Relaxed structures from a DFT study of the reaction Al(CH3)Cl* → AlCl* + CH3* on Al/Rh-terminated RhAl(110) precovered with 5.9 Al(CH3) per nm²

They can include metastable forms and reference structures, such as a clean host or a free molecule. Learned potentials proposed many of the starting structures, and made any amorphous part.

A slab (Al38C6H18Rh32), relaxed in rev-vdW-DF2 with the first 32 atoms held:
94
Lattice="10.3569 0 0 -3.4523 9.7646 0 0 0 25" pbc="T T F"
Rh 0.863 1.221 6
Al 3.452 1.221 6
Rh 6.042 1.221 6
Al 8.631 1.221 6
Al 0 3.662 6
Rh 2.589 3.662 6
Al 5.178 3.662 6
Rh 7.768 3.662 6
Rh -0.863 6.103 6
Al 1.726 6.103 6
Rh 4.315 6.103 6
Al 6.905 6.103 6
Al -1.726 8.544 6
Rh 0.863 8.544 6
Al 3.452 8.544 6
Rh 6.042 8.544 6
Al 0 0 8.114
Rh 2.589 0 8.114
Al 5.178 0 8.114
Rh 7.768 0 8.114
Rh -0.863 2.441 8.114
Al 1.726 2.441 8.114
Rh 4.315 2.441 8.114
Al 6.905 2.441 8.114
Al -1.726 4.882 8.114
Rh 0.863 4.882 8.114
Al 3.452 4.882 8.114
Rh 6.042 4.882 8.114
Rh -2.589 7.324 8.114
Al 0 7.324 8.114
Rh 2.589 7.324 8.114
Al 5.179 7.324 8.114
Rh 0.842 1.23 10.189
Al 3.462 1.239 10.249
Al 8.622 1.227 10.241
Rh 7.797 3.633 10.217
Rh 2.571 3.668 10.231
Rh -0.814 6.06 10.216
Al 1.73 6.106 10.242
Rh 4.288 6.143 10.195
Al 6.915 6.088 10.236
Al -1.738 8.508 10.198
Rh 0.888 8.528 10.204
Al 3.446 8.561 10.244
Rh 5.998 8.569 10.203
Rh 6.045 1.228 10.253
Al -0.001 3.661 10.251
Al 5.187 3.669 10.257
Rh -2.577 7.299 12.226
Rh -0.849 9.75 12.243
Rh 6.064 4.877 12.252
Al 3.554 4.951 12.272
Al -0.066 7.363 12.338
Al -3.361 9.688 12.298
Al 5.145 0.038 12.366
Al 1.66 2.342 12.358
Rh 9.465 2.448 12.41
Rh 4.238 2.471 12.438
Al 8.602 4.909 12.443
Al 5.267 7.281 12.389
Rh 2.582 7.366 12.442
Rh 7.783 0.008 12.452
Al 6.827 2.481 12.461
Rh 0.937 4.89 12.473
Al 3.159 0.965 14.358
Al 8.951 1.03 14.351
Al 0.123 3.514 14.444
Al 1.541 6.289 14.409
Al 3.541 8.507 14.389
Al 2.89 3.614 14.464
H 4.006 5.675 15.776
C 3.617 4.671 16.003
H -0.372 6.795 15.972
H 6.719 9.291 16.001
C 9.837 0.576 16.061
H -1.322 4.799 16.116
C 0.72 6.785 16.13
H 0.377 1.202 16.206
C -0.773 3.847 16.19
C 3.515 0.623 16.277
H 4.501 4.068 16.281
H 4.555 0.288 16.424
H 8.843 3.068 16.426
H 1.013 7.792 16.45
C 3.747 8.411 16.351
H 4.795 8.175 16.588
H -0.604 9.599 16.66
H 3.119 7.646 16.824
H 3.517 9.377 16.83
H 3.367 1.52 16.896
H 2.952 4.727 16.876
H 9.209 0.685 16.957
H -0.084 3.914 17.044
H 0.934 6.088 16.951
